Calculated properties

Ta2Se (P4/nmm), Ru substituting for Ta (13-fold site), 1 in 16
functional: SevenNet-0 (machine-learned potential)
remark: doubtful: it includes the strain energy of another functional's geometry
energy of substitution: -0.04 eV